Cs₂Hg₃Hf₂S₈ (P1̄) by r2SCAN+rVV10 (remark: doubtful) → direction-averaged hole mass mh (harmonic mean) 4.464 m0
SrAg₂S₂ (P3̄m1) by DFT-LDA → direction-averaged hole mass mh (harmonic mean) 0.319 m0, G_Hill 28.05 GPa, E_VRH 74.57 GPa, single-crystal elastic constant C11 116.6 GPa, single-crystal elastic constant C12 54.44 GPa
CaP₄ (P2₁/c) by GGA-PBEsol (remark: doubtful: the gap is so narrow that the bands may be inverted) → direction-averaged hole mass mh (harmonic mean) 0.536 m0
LaGaOSeS (P2₁/m) by GGA-PBEsol (remark: doubtful) → direction-averaged hole mass mh (harmonic mean) 0.537 m0